The Ti-Mg pair (Ti_Al–Mg_Al) in wurtzite aluminum nitride (charge -1, spin 1/2, about Cs symmetry, nucleus: Al with 4 N at 1.84 to 1.90 Å, 3.12 Å from the atom with the most spin, mean of 2 alike) was studied in PBEsol on HSE06 geometries, where its ²⁷Al CQ equals 2.91 MHz and its atomic spin population (Voronoi partitioning) equals 0.004 electrons.